crystal; symmetry; functional; remark; total magnetic moment per atom [μ_B/atom]
Cs2Bi2Re2O11; #143; r²SCAN; -; 0.00
NaY3Bi2Te2; #166; r2SCAN+rVV10; -; 0.00
Sm3BiO7; Amm2; r²SCAN; 4f moments left out; 0.00
Ga3Al2SiSb4; #5; r²SCAN; -; 0.00
Rh3PtP2; #115; r²SCAN; -; 0.00
Tl4HfTe4; R-3; r2SCAN+rVV10; -; 0.00
CaPd3B; #221; r²SCAN; -; 0.00
rhombohedral potassium iodate; #160; r2SCAN+rVV10; -; 0.00